Computed values

We ran HSE06//r2SCAN+rVV10 on the removal of one surface atom as CBr4(g) on 4H-SiC(0001), with one H on each top Si atom, after replacing 6.1 H per nm² by Br (0.98 nm² cell) (remark: not checked against measurements; an upper bound; on the hexagonally stacked one of this polytype's two terraces) and found that its minimum removal energy over the sites sampled, any ligands coming from the surface is 13.66 eV. When the removal of one surface atom as GaO(g) on initially bare GaAs(110), after adsorbing 26.6 O per nm² (1.35 nm² cell) is calculated with r2SCAN+rVV10 (remark: not checked against measurements; a rebuilt layer, which a real surface needn't reach; an upper bound), the minimum removal energy over the sites sampled, any ligands coming from the surface is 6.06 eV. When the removal of one surface atom as Au(g) on initially bare Au(100), after adsorbing 8.9 S per nm² (1.34 nm² cell) is calculated with r2SCAN+rVV10 (remark: not checked against measurements; a rebuilt layer, which a real surface needn't reach; an upper bound), the minimum removal energy over the sites sampled, any ligands coming from the surface is 3.53 eV. When the removal of one surface atom as CF(g) on initially bare diamond(100), with symmetric dimers (2×1), after adsorbing 11.9 HF per nm² (1.01 nm² cell) is calculated with r2SCAN+rVV10 (remark: not checked against measurements; an upper bound; r2SCAN+rVV10's magnetism here may be an artefact), the minimum removal energy over the sites sampled, any ligands coming from the surface is 9.06 eV. When the removal of one surface atom as H2O(g) on bare SrO-terminated tetragonal SrTiO3(001) after adsorption of 5.0 HF per nm² (A = 1.21 nm² per surface cell) is calculated with r2SCAN+rVV10 (remark: not checked against measurements; a rebuilt layer, which a real surface needn't reach; an upper bound), the minimum removal energy over the sites sampled, any ligands coming from the surface is 1.37 eV.